{"compound": "ordered In0.5Al0.5As0.25Sb0.75", "space_group": "P3m1, #156", "method": "r2SCAN", "lattice parameter a [Å]": 4.411, "c-axis lattice parameter [Å]": 14.52}